[DFT (LDA)] W2SeTe3 (#164) (remark: doubtful: it includes the strain energy of another functional's geometry): E_rel (reference: P3m1 ordering, 7% unlike pairs) = 1.311 meV/atom
[DFT (PBE)] Mo2W2TaC5 (#187) (remark: doubtful: it includes the strain energy of another functional's geometry): E_rel (reference: P3m1 ordering, 7% unlike pairs) = 0.106 meV/atom